Simulation summary

formula & symmetry & system & functional & remark & result \\
\hline
tetragonal AlV$_{2}$ & I4/mcm, no. 140 & - & SOGGA & - & density of states within about 0.2 eV of the Fermi level 0.920 states/eV per atom; spin polarisation near the Fermi level 1.94 %; largest spin moment on one atom 0.257 μB; energy relative to the I4/mmm structure 276.1 meV/atom \\
orthorhombic Al$_{4}$NiRu$_{3}$ & Cmmm, no. 65 & - & HSE & - & density of states within about 0.2 eV of the Fermi level 0.274 states/eV per atom \\
orthorhombic Zn$_{4}$Pd & Immm, no. 71 & - & GGA-PBEsol & - & density of states within about 0.2 eV of the Fermi level 0.279 states/eV per atom \\
NiSiP2 & P-4m2 & +1% biaxial strain in the (001) plane & GGA-PBEsol & - & density of states within about 0.2 eV of the Fermi level 0.419 states/eV per atom; mean Fermi velocity 5.194 10⁵ m/s; energy relative to the unstrained cell 1.165 meV/atom; mean in-plane stress, positive in tension 0.955 GPa \\
PdNi3Au3In3 & P3m1 & -2.4% biaxial strain in the (0001) plane & GGA-PBEsol & - & density of states within about 0.2 eV of the Fermi level 0.498 states/eV per atom; energy relative to the unstrained cell 15.23 meV/atom; mean in-plane stress, positive in tension -6.058 GPa \\
monoclinic Sn$_{2}$NbS$_{6}$ & C2/m, no. 12 & -1.5% uniaxial strain along [001] & LDA & - & density of states within about 0.2 eV of the Fermi level 0.231 states/eV per atom \\
hexagonal Sn$_{2}$MnZr$_{6}$ & P$\bar{6}$2m, no. 189 & at 4 GPa & LDA & - & density of states within about 0.2 eV of the Fermi level 1.097 states/eV per atom \\
monoclinic Sn$_{2}$In$_{5}$ & C2/m, no. 12 & +1.5% uniaxial strain along [100], other dimensions held & SG4 & doubtful & density of states within about 0.2 eV of the Fermi level 0.464 states/eV per atom \\